Compound  Space group  System  Theory  Remark  Result
Pb4 Sn1 Te5  I4/mmm, #139  -  r²SCAN+rVV10  -  volume per atom 33.7 Å³/atom
Bi1 O6 Sc1 Zn2  R3, #146  zinc-site copper (Cu_Zn) (site 2 of 2), 1 in 8  hybrid DFT (HSE06)  doubtful: it includes the strain energy of another functional's geometry  substitution energy 2.05 eV